DFT results

Q: What does LDA on r²SCAN+rVV10 geometries give for a freestanding ZrO2 membrane with (112) faces and 8 cation layers, derived from the tetragonal P42/nmc polymorph (indexing cell 3.6 Å × 3.6 Å × 5.2 Å, HCl uptake of 1 per 37 Å² per side) (remark: not checked against measurements)?
A: The energy of the crystal that it was cut from relative to the bulk monoclinic (P21/c) phase is 54.7 meV per cation.

Q: What does LDA on r²SCAN+rVV10 geometries give for a freestanding HfO2 membrane with (112) faces and 8 cation layers, derived from the tetragonal P42/nmc polymorph (indexing cell 3.6 Å × 3.6 Å × 5.2 Å, H2O uptake of 4 per 36 Å² per side) (remark: not checked against measurements)?
A: The energy of the crystal that it was cut from relative to the bulk monoclinic (P21/c) phase is 114.6 meV per cation.